{"compound": "cubic perovskite CdCsF₃(110) surface", "space_group": "Pm3̄m", "system": "outermost layer half a plane of F, subsurface CsCdF", "method": "r2SCAN meta-GGA", "offset of occupied surface levels above the VB edge [eV]": 0.19, "isotropic part of the surface stress tensor (positive for tension) [N/m]": 0.1}
{"compound": "AgNi(CO3)2", "space_group": "C2/c", "system": "(11-1) surface, ending in O over O and Ag", "method": "r2SCAN+U", "offset of occupied surface levels above the VB edge [eV]": 0.18, "isotropic part of the surface stress tensor (positive for tension) [N/m]": 1.0}
{"compound": "CoNa₃O₃(001) surface", "space_group": "P1̄", "system": "outermost layer Na, subsurface O", "method": "r2SCAN+U", "offset of occupied surface levels above the VB edge [eV]": 0.16, "isotropic part of the surface stress tensor (positive for tension) [N/m]": -0.1}
{"compound": "HfSSe₂(100) surface", "space_group": "P2₁/m", "system": "outermost layer Se, subsurface S", "method": "r2SCAN+rVV10", "offset of occupied surface levels above the VB edge [eV]": 0.16, "isotropic part of the surface stress tensor (positive for tension) [N/m]": -0.2}